Simulation summary

We ran DFT (r2SCAN) on ScIn (space group P4/mmm) and found that its net spin moment is 0.00 Bohr magnetons per atom.
When Sc2Sn5 (space group Pmmn) is calculated with DFT (r2SCAN), the net spin moment is 0.00 Bohr magnetons per atom.
We ran vdW-DF3-opt2 on Ba2RhZn (space group P63/mmc) and found that its net spin moment is 0.00 Bohr magnetons per atom.
We ran DFT (r2SCAN) on NbPtSi (space group Pnma) and found that its net spin moment is 0.00 Bohr magnetons per atom.
We ran hybrid DFT (HSE06) on BaHCl (space group P4/nmm) and found that its net spin moment is 0.00 Bohr magnetons per atom.
We ran r2SCAN+rVV10 on ScTe4 (space group P4/mcc) and found that its net spin moment is 0.00 Bohr magnetons per atom.
We ran r2SCAN+rVV10 on Ba3Sn4Bi (space group Cmc21) and found that its net spin moment is 0.00 Bohr magnetons per atom.
We ran DFT (r2SCAN) on SrCe2N3 (space group P63/mmc) (remark: the magnetic order is undecided) and found that its net spin moment is 0.00 Bohr magnetons per atom.